Computed values

With HSE06 hybrid DFT, we obtain for Mg2SiAl2 (P2/m) an E_f of 0.1 eV per atom. With GFN1-xTB (tight binding), we obtain for wurtzite germanium carbide a B0 of 160 GPa. With DFT (PBEsol), we obtain for tetragonal BaCuInMg2 (I4mm) a DOS within ~0.4 eV of EF of 0.746 states/eV per atom. With WC, we obtain for orthorhombic O4RuW (Cmmm) ((1,1) superlattice) an E_f of -1.7 eV per atom.